HSE06 hybrid DFT run on orthorhombic Sc2Co2Si (Immm, #71), (100) surface plane, 5.6 Å film finished: calculated band gap = 0.00 eV
r²SCAN+SOC run on rhombohedral Ti2WTa2C5 (R-3m, #166) finished: density of states within about 0.4 eV of the Fermi level = 0.311 states/eV per atom
DFT-LDA run on tetragonal CuAl4 (I4/mmm, #139), (110) surface plane, 8.0 Å film (remark: doubtful) finished: density of states within about 0.2 eV of the Fermi level = 0.337 states/eV per atom
HSE06 hybrid DFT run on tetragonal Ta2Al (I41/amd, #141), (001) surface plane, 6.5 Å film finished: work function = 4.65 eV